First-principles data

HSE06+D3(BJ)-ATM predicts that ordered Sc₀.₄In₀.₄Al₀.₂N [R3m] has a computed widest gap near the Fermi level of 3.027 eV and a computed gap between filled and empty levels of 3.027 eV.